First-principles data

When tribarium tungstate [Fm-3m, No. 225] (pressure: 5 GPa) is calculated with DFT (r2SCAN) (remark: doubtful), the reciprocal of the direction-averaged inverse hole effective mass is 0.843 m₀.
We ran LAK on MgScNO [Pbcm, No. 57] (remark: doubtful) and found that its reciprocal of the direction-averaged inverse hole effective mass is 0.530 m₀.
We ran DFT-LDA on nitrogen [P42/mnm, No. 136] (remark: doubtful) and found that its reciprocal of the direction-averaged inverse hole effective mass is 4.357 m₀.
We ran rVV10 on C2H6Se6 [P21/c, No. 14] (under uniaxial strain of -1.5% in the [010] direction, other dimensions fixed) and found that its reciprocal of the direction-averaged inverse hole effective mass is 1.608 m₀, its strain energy Es is 0.220 meV per atom and its stress along the uniaxial loading direction (positive for tension) is -0.245 GPa.